We ran LAK on r2SCAN geometries on an O atom (neighbours Ga at 1.87 Å (which has 4 O), Zn at 1.98 Å (4 O), In at 2.14 Å (5 O), Ga at 2.20 Å (5 O); 2.88 Å from the defect) at an O vacancy holding one H (charge 0; as H on metal; the missing O was bonded to 3 In; nearest metals In at 2.1 Å, In at 2.1 Å, In at 2.2 Å, Zn at 2.9 Å and Ga at 3.5 Å) in a-InGaZnO4 obtained at a quenching rate of 3 K ps⁻¹ (remark: a learned potential made the glass; it may ionize in a larger cell; this form is never the stable one in HSE06) and found that its s-orbital spin population in the atom's PAW sphere is 0.004 electrons and its n_p↑ − n_p↓ within the atomic PAW sphere is 0.030 electrons.

When a Ga atom (neighbours O at 1.83, 1.83, 1.84, 1.96 and 2.25 Å; nearest metal In at 2.95 Å; 3.95 Å from the defect) at interstitial H (charge 0; as H on metal; nearest metals In at 1.9 Å, Ga at 2.3 Å, In at 2.5 Å, Ga at 2.9 Å and In at 3.1 Å) in amorphous InGaO_x (In/Ga = 1/1) is calculated with r2SCAN meta-GGA (remark: a learned potential made the glass; the structure isn't a minimum in HSE06; this form is never the stable one in HSE06), the s-orbital spin population in the atom's PAW sphere is -0.002 electrons, the n_p↑ − n_p↓ within the atomic PAW sphere is 0.001 electrons and the spin-up minus spin-down d occupation in the atom's PAW sphere is 0.003 electrons.

When an O atom (neighbours Ga at 1.88 Å (which has 3 O), Ga at 1.97 Å (5 O), Ga at 2.03 Å (4 O); 2.02 Å from the defect) at an O vacancy holding one H (charge 0; as H on metal; the missing O was bonded to 3 Ga; nearest metals Ga at 1.8 Å, Ga at 1.8 Å, Ga at 1.9 Å, Ga at 3.1 Å and Ga at 3.7 Å) in amorphous Ga2O3 is calculated with LAK on r2SCAN geometries (remark: a learned potential made the glass; this form is never the stable one in HSE06), the s-orbital spin population in the atom's PAW sphere is 0.006 electrons and the n_p↑ − n_p↓ within the atomic PAW sphere is 0.044 electrons.

We ran r2SCAN meta-GGA on a Zn atom (neighbours O at 1.92, 1.93 and 2.00 Å; H at 1.67 Å; nearest metal Zn at 2.69 Å; 1.67 Å from the defect) at interstitial H (charge 0; as H on metal; nearest metals Zn at 1.7 Å, Zn at 1.9 Å, Ga at 3.1 Å, Zn at 3.4 Å and Ga at 3.6 Å) in amorphous GaZnO_x (Ga/Zn = 1/1) (remark: a learned potential made the glass; the structure isn't a minimum in HSE06; this form is never the stable one in HSE06) and found that its s-orbital spin population in the atom's PAW sphere is 0.008 electrons, its n_p↑ − n_p↓ within the atomic PAW sphere is 0.030 electrons and its spin-up minus spin-down d occupation in the atom's PAW sphere is 0.054 electrons.

We ran r2SCAN meta-GGA on a Ga atom (neighbours O at 1.81, 1.84, 1.86 and 1.87 Å; nearest metal Zn at 2.78 Å; 5.83 Å from the defect) at an O vacancy holding one H (charge 0; as H on metal; the missing O was bonded to 2 Ga and 1 Zn; nearest metals Zn at 1.9 Å, Ga at 2.0 Å, Ga at 2.5 Å, Ga at 2.7 Å and Ga at 3.2 Å) in amorphous Ga-Zn oxide (Ga:Zn = 2:1) (remark: a learned potential made the glass; this form is never the stable one in HSE06) and found that its s-orbital spin population in the atom's PAW sphere is 0.003 electrons, its n_p↑ − n_p↓ within the atomic PAW sphere is 0.003 electrons and its spin-up minus spin-down d occupation in the atom's PAW sphere is 0.001 electrons.

When a Zn atom (neighbours O at 1.94, 1.97, 2.01 and 2.05 Å; nearest metal In at 2.96 Å; 4.77 Å from the defect) at an O vacancy (charge +1; the missing O was bonded to 1 In, 1 Ga and 1 Zn; nearest metals Ga at 2.0 Å, Zn at 2.0 Å, In at 2.9 Å, Ga at 3.1 Å and Ga at 3.2 Å) in amorphous In-Ga-Zn oxide (In:Ga:Zn = 1:2:1) is calculated with LAK on r2SCAN geometries (remark: a learned potential made the glass; this form is never the stable one in HSE06), the s-orbital spin population in the atom's PAW sphere is 0.003 electrons, the n_p↑ − n_p↓ within the atomic PAW sphere is 0.003 electrons and the spin-up minus spin-down d occupation in the atom's PAW sphere is 0.001 electrons.

We ran r2SCAN meta-GGA on an In atom (neighbours O at 2.08, 2.09, 2.11, 2.24 and 2.28 Å; nearest metal Zn at 3.07 Å; 4.08 Å from the defect) at interstitial H (charge 0; as H on metal; nearest metals Zn at 1.6 Å, Zn at 2.1 Å, Zn at 2.8 Å, Zn at 3.2 Å and In at 3.3 Å) in a-In–Ga–Zn–O with cation ratio In:Ga:Zn = 1:1:2 (remark: a learned potential made the glass; the structure isn't a minimum in HSE06; this form is never the stable one in HSE06) and found that its s-orbital spin population in the atom's PAW sphere is -0.001 electrons, its n_p↑ − n_p↓ within the atomic PAW sphere is 0.000 electrons and its spin-up minus spin-down d occupation in the atom's PAW sphere is 0.001 electrons.

We ran LAK on r2SCAN geometries on a Ga atom (neighbours O at 1.87, 1.95 and 1.97 Å; H at 1.77 Å; nearest metal Zn at 2.71 Å; 1.63 Å from the defect) with the most spin in its sphere at an O vacancy holding one H (charge 0; as H on metal; the missing O was bonded to 1 Ga and 3 Zn; nearest metals Ga at 1.6 Å, Zn at 2.0 Å, Zn at 2.1 Å, Zn at 2.8 Å and Ga at 3.2 Å) in amorphous Ga-Zn oxide (Ga:Zn = 1:5) (remark: a learned potential made the glass; this form is never the stable one in HSE06) and found that its s-orbital spin population in the atom's PAW sphere is 0.062 electrons, its n_p↑ − n_p↓ within the atomic PAW sphere is 0.070 electrons and its spin-up minus spin-down d occupation in the atom's PAW sphere is 0.013 electrons.

When a Ga atom (neighbours O at 1.83, 1.83, 1.87 and 1.88 Å; nearest metal Zn at 3.00 Å; 3.16 Å from the defect) at an O vacancy holding two H (charge +1; as two H on metals; the missing O was bonded to 1 In, 1 Ga and 2 Zn; nearest metals Ga at 1.7 Å, Zn at 1.9 Å, Zn at 2.3 Å, In at 2.8 Å and Zn at 3.5 Å) in amorphous In-Ga-Zn oxide (In:Ga:Zn = 1:3:2) is calculated with r2SCAN meta-GGA (remark: a learned potential made the glass; this form is never the stable one in HSE06), the s-orbital spin population in the atom's PAW sphere is -0.001 electrons, the n_p↑ − n_p↓ within the atomic PAW sphere is -0.001 electrons and the spin-up minus spin-down d occupation in the atom's PAW sphere is 0.001 electrons.

We ran HSE06 on r2SCAN geometries on an In atom (neighbours O at 2.08, 2.09, 2.14, 2.18 and 2.19 Å; nearest metal Zn at 3.07 Å; 4.25 Å from the defect) at interstitial H (charge 0; as H on metal; nearest metals Zn at 1.7 Å, In at 2.3 Å, Zn at 2.4 Å, Zn at 2.6 Å and In at 3.2 Å) in amorphous InZnO_x (In/Zn = 2/1) (remark: a learned potential made the glass; the structure isn't a minimum in HSE06; this form is never the stable one in HSE06) and found that its s-orbital spin population in the atom's PAW sphere is -0.002 electrons, its n_p↑ − n_p↓ within the atomic PAW sphere is 0.000 electrons and its spin-up minus spin-down d occupation in the atom's PAW sphere is 0.001 electrons.

We ran LAK on r2SCAN geometries on an In atom (neighbours O at 2.13, 2.19, 2.22, 2.22, 2.39 and 2.53 Å; nearest metal Zn at 2.92 Å; 4.74 Å from the defect) at interstitial H (charge 0; as H on metal; nearest metals Zn at 1.7 Å, Ga at 2.0 Å, In at 2.9 Å, In at 3.0 Å and Ga at 3.2 Å) in amorphous In-Ga-Zn oxide (In:Ga:Zn = 2:1:2) (remark: a learned potential made the glass; the structure isn't a minimum in HSE06; this form is never the stable one in HSE06) and found that its s-orbital spin population in the atom's PAW sphere is -0.001 electrons, its n_p↑ − n_p↓ within the atomic PAW sphere is 0.000 electrons and its spin-up minus spin-down d occupation in the atom's PAW sphere is 0.001 electrons.

We ran HSE06 on r2SCAN geometries on a Ga atom (neighbours O at 1.88, 1.92, 1.93, 1.96 and 2.04 Å; nearest metal Ga at 2.87 Å; 5.18 Å from the defect) at interstitial H (charge 0; as a hydroxyl; nearest metals Ga at 2.1 Å, Ga at 2.4 Å, In at 2.7 Å, Ga at 2.7 Å and Ga at 3.3 Å) in amorphous InGaO_x (In/Ga = 1/5) (remark: a learned potential made the glass; this form is never the stable one in HSE06) and found that its s-orbital spin population in the atom's PAW sphere is 0.004 electrons, its n_p↑ − n_p↓ within the atomic PAW sphere is 0.004 electrons and its spin-up minus spin-down d occupation in the atom's PAW sphere is 0.001 electrons.